Calculated properties

With rev-vdW-DF2, we obtain for SiCl4 adsorbed on Si-terminated PtSi(011) (axes b < a < c) precovered with 3.8 CH3 per nm² (1.58 nm² cell) a d$_{max}$(Cl-Si) within the adsorbate of 2.04 Å.